DFT results

At the r2SCAN meta-GGA level, BiCsO₆Te (No. 149) shows an enthalpy of formation of -1.21 eV/atom. At the vdW-DF-cx level, AsSSbTe (No. 11) shows an enthalpy of formation of -0.10 eV/atom. At the DFT (PBE) level, B₂GeMg₂Rh₅ (No. 127) shows an enthalpy of formation of -0.64 eV/atom. According to r2SCAN meta-GGA, HZO (HfZrO₄) (No. 4) has an enthalpy of formation of -3.75 eV/atom. At the r²SCAN+D4 level, C₃N₃P (No. 161) shows an enthalpy of formation of 0.65 eV/atom. According to r²SCAN+U+rVV10, wolframite-type MnMoO4 (P2/c) has an enthalpy of formation of -2.07 eV/atom. In the lab, MnMoO4 (C2/m) shows a formation enthalpy of -284.8 kcal/mol (298 K, solution calorimetry). According to r²SCANh, AlSbTe (No. 157) has an enthalpy of formation of -0.35 eV/atom. According to r²SCAN0, GaPO4 (Cc) has an enthalpy of formation of -2.39 eV/atom. Experimentally, GaPO4 (trigonal, P3121) has a formation enthalpy of -1413 kJ/mol, or -2.441 eV/atom.